r²SCAN predicts that YRu2Si2 [I4/mmm, #139] has a permittivity at 633 nm (ε1) of 6.1 and a permittivity at 633 nm (ε2) of 15.
HSE06 predicts that BiSbF8 [P2_1/m, #11] has a theoretical least direct gap of 5.29 eV, a theoretical band gap with spin-orbit coupling of 4.94 eV and a theoretical least direct gap with spin-orbit coupling of 5.04 eV.
r²SCAN+rVV10 gives Rb3NiO2 [P42/mnm] a net magnetic moment of 0.2 μB per atom.
r²SCAN predicts that RbHo2Cu3S5 [Cmcm, #63] has an electron mass (along a) of 0.30 m_e, an electron mass (along c) of 1.8 m_e and an electron mass (along b) of 1.8 m_e.